Simulation summary

[PBEsol] Ni2CuIn in I-4m2, (100) slab, film thickness 9.3 Å: surface energy γ = 1.74 J/m²
[PBEsol] Pd3PtSe8 in R-3: density ρ = 8.226 g/cc, average nearest-neighbor distance = 2.537 angstrom, length of lattice vector a = 8.664 angstrom, length of lattice vector c = 10.68 angstrom, mean bond length at the Pd site for 6-fold coordination = 2.560 angstrom, mean bond length at the Pt site for 6-fold coordination = 2.541 angstrom
[HSE06] Ag2FeSnS4 in Fmm2, Al substituting for Sn, 1 in 4: computed width of the largest electronic gap close to E_F = 0.951 eV, computed HOMO-LUMO gap = 0.951 eV, total magnetic moment per cell = 1 Bohr magnetons, maximum local spin moment = 3.813 Bohr magnetons
[r2SCAN] NbW3Se5Te3 in P1, chlorine atom occupying a selenium lattice site (Cl_Se) (site 5 of 5), 1 of 10 replaced: DOS within ~0.4 eV of E_F = 0.332 states/eV per atom
[HSE06] Ba2UCuO6 in I4/m: maximum local spin moment = 0.741 Bohr magnetons
[PET-OMat-S+D3(BJ) (machine-learned potential)] Hf2ZrS4Se2 in P3m1, bromine atom occupying a selenium lattice site (Br_Se) (next to 3 Hf), 1 of 8 replaced: energy of substitution = -0.45 eV
[r2SCAN] Co3Pt4Ni in I4/mmm, (100) surface, 9.4 Å film: net spin moment = 1.11 μB per atom
[BEEF-vdW] InGa2Sb3 in C2: DOS within ~0.4 eV of E_F = 0.388 states/eV per atom
[LDA] CaGa2As2O7 in R32 (remark: doubtful: it includes the strain energy of another functional's geometry): formation energy = -2.11 eV per atom
[PBEsol] Al2S3 (dialuminum trisulfide) in R-3, germanium atom occupying an aluminum lattice site (Ge_Al) (site 2 of 3), 1 of 16 replaced: energy of substitution = 2.78 eV
[LDA] ScPd4As2 in P42/mnm, (001) slab, film thickness 8.0 Å (remark: doubtful: it includes the strain energy of another functional's geometry): surface energy γ = 1.53 J/m²
[r2SCAN] Sr2SbSnP in P21/m, (010) slab, film thickness 4.4 Å: surface energy γ = 0.53 J/m²